Simulation summary

crystal & space group & case & theory & remark & result \\
\hline
monoclinic hafnium(IV) oxide & P21/c, #14 & (Sr_Hf + H_i) complex, charge 0, spin 1/2, about C1 symmetry, nucleus: Hf with 7 O at 2.02 to 2.44 Å, 2.03 Å from the atom with the most spin & r2SCAN on HSE06 geometries & this charge is never the stable one & integrated spin magnetization in the atom's Voronoi volume -0.014 electrons \\
amorphous SiO2 with 1.4 free OH per nm² & - & reaction Si(hfac)4* + 4 H* (on O) → Si vacancy holding 4 H + Si(hfac)4(g) at a top Si atom (originally bonded to 4 O), in-plane supercell area: 1.45 nm2 & HSE06-D3(BJ)//r2SCAN+rVV10 & not checked against measurements; a state may be metastable; another Si also takes a fifth neighbour, which the equation doesn't show; crowded by its periodic images; one patch of a glass that a learned potential made; the site is in a strained three-membered ring; the surface is metastable, as it has a lower form & desorption energy (E_des) of the etch product 1.39 eV \\
p(2×2) asymmetric-dimer phase of bare Si(100) & - & band of the C-C stretch of CH bonded to two C and Hf (mixed with the rock of CH3 bonded to N; the lower in wavenumber of 2 such; one mode per cell) at the reacting site after the step HfCp(NMe2)3 → Hf(C5H5)(NMe2)2* + NMe2*, slab model with a cell area of 1.2 nm² & rev-vdW-DF2 & the product may have lower forms & mean length of the bonds involved in the stretch 1.423 Å \\